Simulation summary

When RhLaGeO (space group No. 129) is calculated with DFT-r2SCAN, the formation energy is -2.08 eV per atom.
We ran r²SCAN+rVV10 on PdCeI6 (space group No. 162) and found that its formation energy is -0.85 eV per atom.
When mertieite-II (Pd8Sb3) is calculated with DFT-r2SCAN, the formation energy is -0.45 eV per atom.
We ran DFT-r2SCAN on Fe5Co6Rh (space group Cmmm) and found that its formation energy is -0.16 eV per atom.
When ZnPdP2O7 (space group Imma) is calculated with DFT-r2SCAN, the formation energy is -1.89 eV per atom.
When Ag3PS3 (space group No. 14) is calculated with DFT-r2SCAN, the formation energy is -0.17 eV per atom.
When Pm2NdPrN4 (space group No. 10) is calculated with DFT-r2SCAN, the formation energy is -1.60 eV per atom.
We ran DFT-r2SCAN on ordered Sr1.5Ca0.5Ag (space group No. 12) and found that its formation energy is -0.19 eV per atom.